formula, symmetry, theory, result
LaY2As3, P-3m1, r2SCAN+rVV10, imaginary part of the dielectric constant due to interband transitions at 0.5 eV 0.35; imaginary part of the dielectric constant due to interband transitions at 0.75 eV 4.7; imaginary part of the dielectric constant due to interband transitions at 1 eV 10; imaginary part of the dielectric constant due to interband transitions at 1.25 eV 10; imaginary part of the dielectric constant due to interband transitions at 1.5 eV 11; imaginary part of the dielectric constant due to interband transitions at 2 eV 9.6
ZnSnBiSb, R3m, r2SCAN+rVV10, E_F-referenced center of mass of the occupied Bi 6s partial DOS -11.07 eV; electron occupation of the 6p subshell per bismuth atom 4.0; E_F-referenced center of mass of the occupied Bi 6p partial DOS -2.45 eV; electron occupation of the 5s subshell per antimony atom 1.7; E_F-referenced center of mass of the occupied Sb 5s partial DOS -9.78 eV; electron occupation of the 5p subshell per antimony atom 3.5
RbCeIn2Br6, R3, r2SCAN+U, magnetic moment at the Ce site 1.01 μB
CrGe2F6, C2/c, r2SCAN+U+rVV10, average electron effective mass 3.00 m_0
TaO2At, Cmcm, r2SCAN+rVV10, principal EFG component V_zz at the Ta site -51.5 ×10²¹ V/m²; Ta quadrupolar asymmetry parameter η_Q 0.57; Ta quadrupolar coupling magnitude 3950 MHz; highest nuclear quadrupole resonance frequency of tantalum 818 MHz; principal EFG component V_zz at the At site -79.5 ×10²¹ V/m²; At quadrupolar asymmetry parameter η_Q 0.03
PtAu2Sn3, R-3c, r2SCAN meta-GGA, "plasma frequency ω_p 5.92 eV; Fermi-surface rms average of v_F 9.67 ×10⁵ m/s; bulk resistivity × electron mean free path 14.4 ×10⁻¹⁶ Ω m²; ω_p,min 5.76 eV; maximum Drude plasma frequency 5.99 eV; ρ_0λ along the best axis 14.2 ×10⁻¹⁶ Ω m²"
CaAg2Zn4, I4/mmm, r2SCAN meta-GGA, Re(ε) at 633 nm -5.2; imaginary permittivity ε″ at 633 nm 13
La4Ge2Te, I-42d, r2SCAN meta-GGA, first-neighbor distance r(La–Ge) 3.03 angstrom; first-neighbor distance r(La–Te) 3.24 angstrom